Simulation summary

Crystal, Space group, System, Theory, Remark, Result
Heusler VNi₂Ga, -, "(110)-oriented surface, 6.1 Å film", DFT-PBEsol, -, "near-Fermi-level density of states (DOS, window half-width ≈ 0.2 eV) 1.223 states/eV per atom"
tetragonal HfTaAu, P4/nmm, "(100)-oriented surface, 5.1 Å film", DFT-HSE06, -, "near-Fermi-level density of states (DOS, window half-width ≈ 0.2 eV) 0.655 states/eV per atom"
Cr, Pm-3n, "(111) surface, 4.2 Å film", DFT-r2SCAN, doubtful, "near-Fermi-level density of states (DOS, window half-width ≈ 0.2 eV) 0.689 states/eV per atom; near-E_F spin polarization -1.19 %; maximum spin magnetic moment on a single atom 3.607 Bohr magnetons"
monoclinic Na₂Cu₂CrTe₄, C2/m, "(010)-oriented surface, 5.9 Å film", DFT-PBEsol, -, "near-Fermi-level density of states (DOS, window half-width ≈ 0.2 eV) 0.244 states/eV per atom; near-E_F spin polarization 93.77 %; maximum spin magnetic moment on a single atom 3.352 Bohr magnetons"
Zr4NiCu, I422, "(100) surface, 9.8 Å film", DFT-HSE06, -, "near-Fermi-level density of states (DOS, window half-width ≈ 0.2 eV) 0.873 states/eV per atom"
Sr2Ag2In, C2/c, "(010) surface, 12.2 Å film", DFT-HSE06, -, "near-Fermi-level density of states (DOS, window half-width ≈ 0.2 eV) 0.606 states/eV per atom"
tetragonal SrAg₄, I4/mmm, "(100)-oriented surface, 6.4 Å film", r2SCAN+SOC, doubtful, "near-Fermi-level density of states (DOS, window half-width ≈ 0.2 eV) 0.369 states/eV per atom"
CaPtPdIn, F-43m, "(110) surface, 7.1 Å film", DFT-r2SCAN, -, "near-Fermi-level density of states (DOS, window half-width ≈ 0.2 eV) 0.391 states/eV per atom"
cubic HfRuCoAl, F4̄3m, "(110)-oriented surface, 8.6 Å film", DFT-r2SCAN, -, "near-Fermi-level density of states (DOS, window half-width ≈ 0.2 eV) 0.530 states/eV per atom"
monoclinic Zr₂IrP, P2₁/m, "(010)-oriented surface, 7.6 Å film", r2SCAN+rVV10, -, "near-Fermi-level density of states (DOS, window half-width ≈ 0.2 eV) 0.664 states/eV per atom"
orthorhombic CaNiAl, Pbcm, "(010)-oriented surface, 15.0 Å film", DFT (LDA), -, "near-Fermi-level density of states (DOS, window half-width ≈ 0.2 eV) 0.572 states/eV per atom"
TaNi7As2, I4/mmm, -, SOGGA, -, "near-Fermi-level density of states (DOS, window half-width ≈ 0.2 eV) 0.746 states/eV per atom"
CrB-type LaGa, -, "(100)-oriented surface, 8.9 Å film", MS-PBEl, -, "near-Fermi-level density of states (DOS, window half-width ≈ 0.2 eV) 0.918 states/eV per atom"
tetragonal Rh₄Al, I4/m, -, HISS, -, "near-Fermi-level density of states (DOS, window half-width ≈ 0.2 eV) 0.588 states/eV per atom"
rhombohedral Hf₂GaN, R3̄m, -, DFT-HSE06, -, "near-Fermi-level density of states (DOS, window half-width ≈ 0.2 eV) 0.291 states/eV per atom; mean magnitude of the group velocity on the Fermi surface 6.297 10⁵ m/s"
monoclinic Hf₄ZrC₂N₃, C2/m, "(100)-oriented surface, 14.0 Å film", HSE12, -, "near-Fermi-level density of states (DOS, window half-width ≈ 0.2 eV) 0.152 states/eV per atom"
orthorhombic WReSe₄, Pmmn, "sheet, 1 layer", optB86b-vdW, -, "near-Fermi-level density of states (DOS, window half-width ≈ 0.2 eV) 0.420 states/eV per atom"
tetragonal Hf₂Co₂Au, P4/mbm, "(100)-oriented surface, 6.9 Å film", DFT-PBEsol, doubtful, "near-Fermi-level density of states (DOS, window half-width ≈ 0.2 eV) 0.829 states/eV per atom"
orthorhombic AuAg, Pmma, "(001)-oriented surface, 5.0 Å film", vdW-DF-cx, -, "near-Fermi-level density of states (DOS, window half-width ≈ 0.2 eV) 0.240 states/eV per atom"
hexagonal MgLaCu, P6̄2m, -, DFT-PBEsol, -, "near-Fermi-level density of states (DOS, window half-width ≈ 0.2 eV) 0.932 states/eV per atom"
tetragonal ZrNb₃C₂N₂, P4/mmm, "(110)-oriented surface, 8.9 Å film", DFT-PBEsol, doubtful, "near-Fermi-level density of states (DOS, window half-width ≈ 0.2 eV) 0.421 states/eV per atom"
MnAuAg, I4mm, "(110) surface, 4.7 Å film", r2SCAN+rVV10, -, "near-Fermi-level density of states (DOS, window half-width ≈ 0.2 eV) 0.490 states/eV per atom; near-E_F spin polarization -32.21 %; maximum spin magnetic moment on a single atom 4.399 Bohr magnetons"
Co4PdNi3, C2/m, "(010) surface, 3.8 Å film", DFT-r2SCAN, -, "near-Fermi-level density of states (DOS, window half-width ≈ 0.2 eV) 0.757 states/eV per atom; maximum spin magnetic moment on a single atom 2.146 Bohr magnetons"
BaCu8P4, P-1, "(100) surface, 5.0 Å film", DFT-PBEsol, -, "near-Fermi-level density of states (DOS, window half-width ≈ 0.2 eV) 0.518 states/eV per atom"
Sc2Ru3Al, Cmmm, "(100) surface, 8.7 Å film", r2SCAN+SOC, doubtful, "near-Fermi-level density of states (DOS, window half-width ≈ 0.2 eV) 0.841 states/eV per atom"
cubic MgRhPdZn, F4̄3m, "(110)-oriented surface, 6.4 Å film", MVS, -, "near-Fermi-level density of states (DOS, window half-width ≈ 0.2 eV) 0.327 states/eV per atom"
monoclinic La₃GaO, C2/m, -, HISS, -, "near-Fermi-level density of states (DOS, window half-width ≈ 0.2 eV) 0.608 states/eV per atom"
cubic AuInSb, F4̄3m, "(110)-oriented surface, 4.7 Å film", r2SCAN+SOC, -, "near-Fermi-level density of states (DOS, window half-width ≈ 0.2 eV) 0.449 states/eV per atom"
monoclinic Ca₂RuSi₂, C2/m, "(010)-oriented surface, 6.4 Å film", DFT-PBEsol, -, "near-Fermi-level density of states (DOS, window half-width ≈ 0.2 eV) 0.621 states/eV per atom"
Pd2AgGa, P4/mmm, -, DFT (LDA), -, "near-Fermi-level density of states (DOS, window half-width ≈ 0.2 eV) 0.298 states/eV per atom; mean magnitude of the group velocity on the Fermi surface 8.345 10⁵ m/s"
cubic ZrRuFeSn, F4̄3m, "(110)-oriented surface, 11.1 Å film", r2SCAN+rVV10, -, "near-Fermi-level density of states (DOS, window half-width ≈ 0.2 eV) 0.589 states/eV per atom; near-E_F spin polarization 14.13 %; maximum spin magnetic moment on a single atom 2.662 Bohr magnetons"
cubic SrLaCoH₆, F4̄3m, -, DFT (LDA), -, "near-Fermi-level density of states (DOS, window half-width ≈ 0.2 eV) 0.458 states/eV per atom; maximum spin magnetic moment on a single atom 0.000 Bohr magnetons"